Computed values

When HfO [P-62m] is calculated with DFT-r2SCAN, the V/N is 12.4 Å³ per atom.